First-principles data

Within r2SCAN+SOC, substitutional boron on the tin site (B_Sn) in rock-salt SeSn (space group Fm-3m) (1 in every 16 substituted) (remark: doubtful) is found to have a substitution energy of 1.84 eV. Within PBEsol, substitutional platinum on the zinc site (Pt_Zn) in wurtzite OZn (1 in every 18 substituted) is found to have a cell spin magnetic moment of 2 Bohr magnetons and a maximum site-projected spin moment of 0.955 Bohr magnetons. Within DD-RSH-CAM, CdO5SiSn (space group C2/c) is found to have a calculated maximum gap around the Fermi energy of 5.988 eV and a calculated E_LUMO − E_HOMO of 5.988 eV. The (010) facet of IrP2 (space group P21/c) (5.8 Å thin film) was studied in r2SCAN+D3(BJ)-ATM, where its electron affinity χ equals 4.80 eV. Neutral copper on the zirconium site (Cu_Zr) in CuHfZr2 (space group P4/mmm) (32-atom host supercell) was studied in HISS, where its density of states within about 0.4 eV of the Fermi energy equals 0.678 states/eV per atom. Within B3LYP, neutral sodium on the ruthenium site (Na_Ru) in NaO6RuSr2 (space group P21/c) (40-atom host supercell) is found to have a calculated E_LUMO − E_HOMO of 0.099 eV, a cell spin magnetic moment of 3 Bohr magnetons and a maximum site-projected spin moment of 0.761 Bohr magnetons. S3Se4TeZn8 (space group Pm) was studied in M08-SO, where its calculated maximum gap around the Fermi energy equals 3.577 eV and its calculated E_LUMO − E_HOMO equals 3.577 eV. KBaBi (space group P63/mmc) was studied in GW (G₀W₀@r2SCAN), where its calculated minimum direct band gap equals 0.457 eV. Substitutional mercury on the gallium site (Hg_Ga) in Cu9Ga2Sc (space group C2/m) (1 in every 6 substituted) was studied in PBEsol, where its density of states within about 0.4 eV of the Fermi energy equals 0.468 states/eV per atom. Within rVV10, substitutional antimony on the tungsten site (Sb_W) (site 2 of 2) in Nb2S7TeW2 (space group P3m1) (1 in every 6 substituted) is found to have a density of states within about 0.4 eV of the Fermi energy of 0.521 states/eV per atom. The (010) surface of NbPdSi (space group Pnma) (5.6 Å film) was studied in optB88-vdW (remark: doubtful: it includes the strain energy of another functional's geometry), where its surface energy σ equals 2.40 J m-2. A neutral missing barium atom (v_Ba) in BaSe3 (space group Pc) (32-atom host supercell) was studied in PBEsol, where its average nearest-neighbor outward relaxation at the defect site equals -0.082 Å and its maximum displacement of a host atom from its unrelaxed position equals 0.290 Å. Within PBEsol+DMFT, the (001) facet of Ca3N3V (space group Cmcm) (5.0 Å thin film) is found to have a highest long-lived on-site d-electron moment in the paramagnetic (PM) phase of 0.057 Bohr magnetons and a largest instantaneous d-shell moment m_inst of 1.596 Bohr magnetons. Within AM05, neutral titanium on the palladium site (Ti_Pd) in CoPd2Ti3 (space group P4/mmm) (24-atom host supercell) is found to have a density of states within about 0.4 eV of the Fermi energy of 1.244 states/eV per atom and a maximum site-projected spin moment of 0.002 Bohr magnetons. Cr substituting for Fe (site 2 of 2) in FeSi2 (space group Cmce) (1 in 8) was studied in HSE06, where its substitution energy equals 1.23 eV. Within HISS, the (001) facet of AlNi8 (space group I4/mmm) (3.5 Å thin film) (remark: doubtful: the cells may be in different spin or electronic states, so their differences needn't come from the stated change) is found to have a workfunction of 4.33 eV. A neutral missing platinum atom (v_Pt) in AgCu3Pt (space group I4mm) (45-atom host supercell) was studied in PBEsol, where its density of states within about 0.4 eV of the Fermi energy equals 0.389 states/eV per atom. The (110) facet of AgHfInS3 (space group Cmcm) (3.5 Å thin film) was studied in BLYP, where its E_vac − E_VBM equals 4.31 eV. The (11-20) facet of ordered PbS0.5Te0.5 (space group R3m) (8.5 Å thin film) was studied in MS0, where its E_vac − E_VBM equals 4.82 eV. Within HSE06, Au8Rh (space group I4/mmm) (remark: doubtful: it includes the strain energy of another functional's geometry) is found to have a formation energy of 0.06 eV per atom. Within HSE06, substitutional zirconium on the copper site (Zr_Cu) in delafossite CuGaO2 (25% Zr doping) (remark: doubtful: differences from other cells or methods may come from unequal k-meshes, smearings or other settings) is found to have a maximum site-projected spin moment of 0.791 Bohr magnetons. Within r2SCAN, the (11-20) facet of ordered Zr0.5Ti0.5B2 (space group P6/mmm) (4.6 Å thin film) is found to have an average nearest-neighbor distance of 1.962 Å, a slab thickness d between the centres of the outermost atoms of 3.307 Å and a shortest interatomic contact of 1.701 Å. Within optB86b-vdW, a thin film exposing the (10-11) face of Al (about 11 Å thick, with indium in place of the outermost aluminum) is found to have a density of states within about 0.2 eV of the Fermi energy of 0.504 states/eV per atom. Within r2SCAN, the (100) facet of BaCuMg (space group P4/nmm) (10.8 Å thin film) is found to have a surface energy σ of 0.65 J m-2.